m-phase ZrO₂ (P21/c) containing lanthanum at 6.25% and niobium at 6.25% of all cations, coherent with the (001) plane of the polar phase at +2% biaxial strain, in its own most stable orientation, one SQS supercell (Zr₂₈La₂Nb₂O₆₄) / r2SCAN+rVV10 (remark: not checked against measurements) / calculated band-gap energy (counting any defect levels) 3.50 eV
Pca2_1 ZrO₂:(Gd,Si) with 6.25% Gd and 3.12% Si on the cation sublattice and 1.56% charge-compensating V_O on the O sublattice, fully relaxed Zr₂₉Gd₂SiO₆₃ supercell, one special quasi-random structure / r2SCAN+rVV10 (remark: not checked against measurements; 4f levels left out) / calculated band-gap energy (counting any defect levels) 4.12 eV
polar o-ZrO₂ with 6.25% of the cations replaced by Ce, (001) epitaxial film, biaxial strain of -3%, alloy modelled by one Zr₃₀Ce₂O₆₄ SQS, spatially uniform switching where the spacer layers turn polar and the polar layers turn into spacers / HSE06 on r2SCAN+rVV10 geometries / calculated band-gap energy (at the transition state) 4.21 eV
gallium-doped TiO₂ in the rutile phase (3 Ga replacing Ti, 1 Ga interstitial, 16-f.u. cell), lowest-energy configuration found, zero stress, space group P1 / r2SCAN+rVV10 (remark: not checked against measurements; the rutile cell can't hold a distortion that may lower it) / calculated band-gap energy 2.59 eV